Simulation summary

We ran HSE06 hybrid DFT on NaCaYF6 (space group P312) and found that its theoretical electronic band gap is 9.16 eV.
When cubic cesium calcium bromide (start: r²SCAN) is calculated with GW (G0W0 from r2SCAN), the theoretical electronic band gap is 7.29 eV.
We ran HSE06 hybrid DFT on γ-P3N5 (space group Imm2) and found that its theoretical electronic band gap is 3.79 eV. In the lab, P3N5 (amorphous) shows an optical gap of 5.1 eV (film, approximate value).
When CsK2LaCl6 (space group Fm-3m, #225) is calculated with HSE06 hybrid DFT, the theoretical electronic band gap is 5.51 eV.